DFT results

In2BiTe3(10-10) surface [P-3m1, #164], 7.7 Å film by PBEsol -> mean NN distance 2.993 angstrom, film thickness measured between the outermost atomic centers 6.201 angstrom, shortest interatomic distance d_min 2.966 angstrom
GeHfSiO6 [P1, #1] by PBEsol (remark: doubtful: the cell and its end members may not have kept one structure) -> ΔH_mix relative to GeSi2O6 (C2) and GeHf2O6 (C2) 16.01 meV atom⁻¹
beta-AuSe [C2/m], (010) surface, 7.5 Å film by r²SCAN -> density of electronic states g(E) within roughly 0.2 eV on either side of the Fermi level 0.468 states/eV per atom
TiWN [P3m1, #156], molybdenum-on-tungsten substitution, 1 in 9 by vdW-DF-cx -> density of electronic states g(E) within roughly 0.4 eV on either side of the Fermi level 0.425 states/eV per atom
Ge2STe [Cm], neutral Te vacancy, 36-atom cell, from the pure elements by PBE (remark: doubtful) -> defect formation enthalpy ΔHf 2.04 eV
MgZnO2(11-20) surface [R3m, #160], 4.8 Å film by r2SCAN+rVV10 -> electron affinity 3.22 eV
In2Ga2As3Sb [R3m], (11-20) surface, 4.2 Å film by r²SCAN -> electron affinity 3.63 eV
ZnSiN2 [P3m1, #156], neutral native silicon interstitial, under -0.75% of biaxial strain in the (0001) plane (on the ordered crystal's own axes), 36-atom cell by PBEsol -> displacement d_max of the most displaced host atom 1.757 angstrom
Ta2Se(100) surface [P4/nmm, #129], 6.7 Å film by MACE-MPA-0 (machine-learned potential) -> surface energy per unit area 1.65 J/m^2
R-Nb2O5(100) surface, 6.5 Å film by revPBE -> surface energy per unit area 0.58 J/m^2
InF3(11-20) surface [R-3c, #167], 10.8 Å film by PBEsol -> surface energy per unit area 0.70 J/m^2
Si3GeSn2(11-20) surface [P3m1, #156], 4.2 Å film, hydrogen-capped by PBE -> distance between the slab's top and bottom atomic planes, not counting H 2.191 angstrom, minimum interatomic distance excluding H atoms 2.350 angstrom
In2GaAs2Sb [Imm2], (010) surface, 6.5 Å film by PBEsol+D3(BJ) -> calculated energy band gap 0.32 eV
monoclinic MgWO4(001) surface, 10.0 Å film by PBE -> mean NN distance 1.852 angstrom, film thickness measured between the outermost atomic centers 9.627 angstrom, shortest interatomic distance d_min 1.788 angstrom
SnSi3C4 [Cm, #8] by SCAN -> density of electronic states g(E) within roughly 0.4 eV on either side of the Fermi level 0.221 states/eV per atom
L12 Cu3Au [Pm-3m], neutral H interstitial, 32-atom cell by PBE -> density of electronic states g(E) within roughly 0.4 eV on either side of the Fermi level 0.295 states/eV per atom